{"formula": "clean Rh(111) surface", "case": "surface Rh atom (bonded to H and 9 Rh; level with the adsorbate-free surface's top heavy atom; one of 6 alike) beside reacted AsH3 (split into As (on Rh) and 3 × H (on Rh)), adsorbed at an areal density of 1.01/nm²", "xc": "PBEsol ΔSCF on r2SCAN+rVV10 geometries", "remark": "its lab check passed, but had no case like this; other products may be lower", "Rh 3d5/2 core-level binding energy relative to E_F (calibrated against one experimental peak) [eV]": 306.82, "Rh 3d5/2 chemical shift referenced to the substrate's own Rh 3d5/2 line [eV]": -0.40}